Formula; System; Theory; Remark; Result
reaction Mo((CH3)3CN)2(N(CH3)2)2* → Mo((CH3)3CN)(N(CH3)2)2* + (CH3)3CN* on Mo(110) precovered with 9.1 NH per nm²; slab area 1.75 × 10⁻¹⁴ cm² per cell; harmonic transition-state theory on optB88-vdW//rev-vdW-DF2; "the same calculation in rev-vdW-DF2 missed its lab check on clean surfaces' barriers; it may split as it lands; the layer rearranges into a higher form than its reference, and a lower one may exist; may be too fast, as any rise to the separated fragments isn't counted"; "log10 of the forward rate constant in s⁻¹ (200 °C) -11.7; log10 of the forward rate constant in s⁻¹ (300 °C) -8.7; log10 of the forward rate constant in s⁻¹ (400 °C) -6.6"
the reaction CH2NH* → CHNH* + H* on Si-terminated TiSi(210) (axes b < c < a); -; harmonic transition-state theory on rev-vdW-DF2; this method missed its lab check on barriers; "log10 of the forward rate constant in s⁻¹ (200 °C) 7.4; log10 of the forward rate constant in s⁻¹ (300 °C) 8.5; log10 of the forward rate constant in s⁻¹ (400 °C) 9.2; log10 of the backward rate constant in s⁻¹ (300 °C, per site at unit coverages) 8.7; log10 of the reaction probability per collision from the gas (300 °C) 0.0"
decomposition CH2CHC* → CHCHC* + H* over Si-terminated PtSi(011), indexed with b < a < c; -; harmonic transition-state theory on RPBE//rev-vdW-DF2; -; "log10 of the forward rate constant in s⁻¹ (200 °C) -2.2; log10 of the forward rate constant in s⁻¹ (300 °C) 0.4; log10 of the forward rate constant in s⁻¹ (400 °C) 2.3; log10 of the backward rate constant in s⁻¹ (300 °C, per site at unit coverages) 4.9"
decomposition of *Rh(CH2CHCH2)3 to *Rh(CH2CHCH2)2 and *CH2CHCH2 on NH-modified Rh(111) (NH coverage 5.7 nm⁻²); slab area 1.57 × 10⁻¹⁴ cm² per cell; harmonic transition-state theory on RPBE//rev-vdW-DF2; "no saddle, and the path may rise further; may be too fast, as any rise to the separated fragments isn't counted; the reactant is unbound in this method, so this means little"; "log10 of the forward rate constant in s⁻¹ (200 °C) -3.4; log10 of the forward rate constant in s⁻¹ (300 °C) -0.6; log10 of the forward rate constant in s⁻¹ (400 °C) 1.4"
NH* decomposition to H* and N* over the silicon-terminated (021) facet of C49 TiSi2 (indexed with a < c < b); -; harmonic transition-state theory on r²SCAN+rVV10//rev-vdW-DF2; the same calculation in rev-vdW-DF2 missed its lab check on barriers; "log10 of the forward rate constant in s⁻¹ (200 °C) -0.4; log10 of the forward rate constant in s⁻¹ (300 °C) 2.0; log10 of the forward rate constant in s⁻¹ (400 °C) 3.6; log10 of the backward rate constant in s⁻¹ (300 °C, per site at unit coverages) -0.4"
surface decomposition of SiClN(CH3)2* to SiN(CH3)2* + Cl* on the Si termination of NbSi2(10-12); -; harmonic transition-state theory on optB88-vdW//rev-vdW-DF2; the same calculation in rev-vdW-DF2 missed its lab check on barriers; "log10 of the forward rate constant in s⁻¹ (200 °C) 6.3; log10 of the forward rate constant in s⁻¹ (300 °C) 7.6; log10 of the forward rate constant in s⁻¹ (400 °C) 8.5; log10 of the backward rate constant in s⁻¹ (300 °C, per site at unit coverages) 3.5"
the reaction N2* → 2 N* on Ni(111); -; harmonic transition-state theory on RPBE//rev-vdW-DF2; -; "log10 of the forward rate constant in s⁻¹ (200 °C) -13.4; log10 of the forward rate constant in s⁻¹ (300 °C) -9.0; log10 of the forward rate constant in s⁻¹ (400 °C) -6.0; log10 of the backward rate constant in s⁻¹ (300 °C, per site at unit coverages) -2.9; log10 of the reaction probability per collision from the gas (300 °C) -23.8"
CNH* → NH* + C* on Al/Sc-terminated Al3Sc(111); -; harmonic transition-state theory on optB88-vdW//rev-vdW-DF2; the same calculation in rev-vdW-DF2 missed its lab check on barriers; "log10 of the forward rate constant in s⁻¹ (200 °C) 10.4; log10 of the forward rate constant in s⁻¹ (300 °C) 10.9; log10 of the forward rate constant in s⁻¹ (400 °C) 11.2"
reaction CoCp(CO)2* → Co(cyclo[CCHCHCHCH])(CO)2* + H* on Si-terminated CoSi2(111); -; harmonic transition-state theory on r²SCAN+rVV10//rev-vdW-DF2; the same calculation in rev-vdW-DF2 missed its lab check on barriers; "log10 of the forward rate constant in s⁻¹ (200 °C) 7.2; log10 of the forward rate constant in s⁻¹ (300 °C) 8.1; log10 of the forward rate constant in s⁻¹ (400 °C) 8.8; log10 of the backward rate constant in s⁻¹ (300 °C, per site at unit coverages) 5.7; log10 of the reaction probability per collision from the gas (300 °C) 0.0"
the reaction CH2CHC(CCH)CHC* → CHCHC(CCH)CHC* + H* on Ru(10-15); -; harmonic transition-state theory on r²SCAN+rVV10//rev-vdW-DF2; the same calculation in rev-vdW-DF2 missed its lab check on barriers; "log10 of the forward rate constant in s⁻¹ (200 °C) 7.8; log10 of the forward rate constant in s⁻¹ (300 °C) 8.7; log10 of the forward rate constant in s⁻¹ (400 °C) 9.3; log10 of the backward rate constant in s⁻¹ (300 °C, per site at unit coverages) 7.1"
Ta(NH3)I* → Ta(NH3)* + I* on the N-terminated ε-TaN(10-11) surface; -; harmonic transition-state theory on optB88-vdW//rev-vdW-DF2; the same calculation in rev-vdW-DF2 missed its lab check on barriers; "log10 of the forward rate constant in s⁻¹ (200 °C) 9.7; log10 of the forward rate constant in s⁻¹ (300 °C) 10.2; log10 of the forward rate constant in s⁻¹ (400 °C) 10.5; log10 of the backward rate constant in s⁻¹ (300 °C, per site at unit coverages) 10.1"
surface reaction SiH3OCH3_ads → CH3O_ads + SiH3_ads on TaSi2(10-12), Si termination; -; harmonic transition-state theory on r²SCAN+rVV10//rev-vdW-DF2; the same calculation in rev-vdW-DF2 missed its lab check on barriers; "log10 of the forward rate constant in s⁻¹ (200 °C) 10.8; log10 of the forward rate constant in s⁻¹ (300 °C) 11.1; log10 of the forward rate constant in s⁻¹ (400 °C) 11.3; log10 of the backward rate constant in s⁻¹ (300 °C, per site at unit coverages) 7.3; log10 of the reaction probability per collision from the gas (300 °C) 0.0"
the reaction SiH2F* → SiHF* + H* on Ni/Si-terminated NiSi(111); -; harmonic transition-state theory on RPBE//rev-vdW-DF2; -; "log10 of the forward rate constant in s⁻¹ (200 °C) 7.6; log10 of the forward rate constant in s⁻¹ (300 °C) 8.5; log10 of the forward rate constant in s⁻¹ (400 °C) 9.1; log10 of the backward rate constant in s⁻¹ (300 °C, per site at unit coverages) 4.6"
elementary step AlH(CH3)2I* → AlH(CH3)2* + I* on the Al-terminated (110) surface of γ-TiAl; -; harmonic transition-state theory on rev-vdW-DF2; "this method missed its lab check on barriers; an adsorbate has partly split; only an estimate, as no saddle converged"; "log10 of the forward rate constant in s⁻¹ (200 °C) 9.8; log10 of the forward rate constant in s⁻¹ (300 °C) 10.3; log10 of the forward rate constant in s⁻¹ (400 °C) 10.6"
surface reaction Ir(CH2CHCH2)(CH2CHCH)_ads → Ir(CH2CHCH2)_ads + CH2CHCH_ads over Ir(111); -; harmonic transition-state theory on rev-vdW-DF2; this method missed its lab check on barriers; "log10 of the forward rate constant in s⁻¹ (200 °C) 8.6; log10 of the forward rate constant in s⁻¹ (300 °C) 9.5; log10 of the forward rate constant in s⁻¹ (400 °C) 10.1; log10 of the backward rate constant in s⁻¹ (300 °C, per site at unit coverages) 9.1"
reaction Ru(dmbd)(CO)3* → Ru(CH3C(CH)C(CH2)CH3)(CO)3* + H* on Ru/Si-terminated CsCl-type RuSi(110); dmbd: 2,3-dimethylbutadiene; harmonic transition-state theory on r²SCAN+rVV10//rev-vdW-DF2; "the same calculation in rev-vdW-DF2 missed its lab check on barriers; the barrier may be too low, as DFT didn't follow the whole path"; "log10 of the forward rate constant in s⁻¹ (200 °C) 2.6; log10 of the forward rate constant in s⁻¹ (300 °C) 4.4; log10 of the forward rate constant in s⁻¹ (400 °C) 5.7; log10 of the backward rate constant in s⁻¹ (300 °C, per site at unit coverages) -4.2; log10 of the reaction probability per collision from the gas (300 °C) -4.7"
HN(CH3)2* → N(CH3)2* + H* on W(110); -; harmonic transition-state theory on rev-vdW-DF2; this method missed its lab check on barriers; "log10 of the forward rate constant in s⁻¹ (200 °C) 7.1; log10 of the forward rate constant in s⁻¹ (300 °C) 8.2; log10 of the forward rate constant in s⁻¹ (400 °C) 9.0; log10 of the backward rate constant in s⁻¹ (300 °C, per site at unit coverages) 0.5; log10 of the reaction probability per collision from the gas (300 °C) 0.0"
reaction CNH2* → CNH* + H* on Si-terminated ZrSi2(021) (axes c < a < b); -; harmonic transition-state theory on rev-vdW-DF2; this method missed its lab check on barriers; "log10 of the forward rate constant in s⁻¹ (200 °C) 6.5; log10 of the forward rate constant in s⁻¹ (300 °C) 7.7; log10 of the forward rate constant in s⁻¹ (400 °C) 8.6; log10 of the backward rate constant in s⁻¹ (300 °C, per site at unit coverages) 4.3"
the reaction HCOOH* + I* → HCOO* + HI* on Cu(111); -; harmonic transition-state theory on RPBE//rev-vdW-DF2; -; "log10 of the forward rate constant in s⁻¹ (200 °C, per site at unit coverages) 1.1; log10 of the forward rate constant in s⁻¹ (300 °C, per site at unit coverages) 3.0; log10 of the forward rate constant in s⁻¹ (400 °C, per site at unit coverages) 4.4; log10 of the backward rate constant in s⁻¹ (300 °C, per site at unit coverages) 12.7"
formation of cyclo[CCHCHCHCHCH]* and H* from C6H6* on the (0001) surface of Co; -; harmonic transition-state theory on RPBE//rev-vdW-DF2; the reactant is unbound in this method, so this means little; "log10 of the forward rate constant in s⁻¹ (200 °C) 2.9; log10 of the forward rate constant in s⁻¹ (300 °C) 4.7; log10 of the forward rate constant in s⁻¹ (400 °C) 6.0"
the reaction chd* → cyclo[CH2CHCHCHCHCH]* + H* on Mo/N-terminated β-Mo2N(001); chd: 1,3-cyclohexadiene; harmonic transition-state theory on r²SCAN+rVV10//rev-vdW-DF2; the same calculation in rev-vdW-DF2 missed its lab check on barriers; "log10 of the forward rate constant in s⁻¹ (200 °C) 8.0; log10 of the forward rate constant in s⁻¹ (300 °C) 9.0; log10 of the forward rate constant in s⁻¹ (400 °C) 9.7; log10 of the backward rate constant in s⁻¹ (300 °C, per site at unit coverages) 4.7; log10 of the reaction probability per collision from the gas (300 °C) 0.0"
surface reaction SiF3N(CH3)2_ads → N(CH3)2_ads + SiF3_ads on NiSi2(111), Si termination; -; harmonic transition-state theory on optB88-vdW//rev-vdW-DF2; the same calculation in rev-vdW-DF2 missed its lab check on barriers; "log10 of the forward rate constant in s⁻¹ (200 °C) 2.5; log10 of the forward rate constant in s⁻¹ (300 °C) 3.9; log10 of the forward rate constant in s⁻¹ (400 °C) 4.9; log10 of the backward rate constant in s⁻¹ (300 °C, per site at unit coverages) -0.2; log10 of the reaction probability per collision from the gas (300 °C) -8.1"
surface decomposition of Al(C2H5)3F* to Al(C2H5)3* + F* on the Al termination of RuAl(100); -; harmonic transition-state theory on RPBE//rev-vdW-DF2; only an estimate, as no saddle converged; "log10 of the forward rate constant in s⁻¹ (200 °C) 0.2; log10 of the forward rate constant in s⁻¹ (300 °C) 2.0; log10 of the forward rate constant in s⁻¹ (400 °C) 3.2; log10 of the backward rate constant in s⁻¹ (300 °C, per site at unit coverages) 5.8"
reaction Al(N(CH3)2)2(iPr-amd)* → Al(N(CH3)2)(iPr-amd)* + N(CH3)2* on Al/Ni-terminated NiAl(110); iPr-amd: N,N'-diisopropylacetamidinate; harmonic transition-state theory on RPBE//rev-vdW-DF2; the reactant is unbound in this method, so this means little; "log10 of the forward rate constant in s⁻¹ (200 °C) 8.0; log10 of the forward rate constant in s⁻¹ (300 °C) 8.7; log10 of the forward rate constant in s⁻¹ (400 °C) 9.2"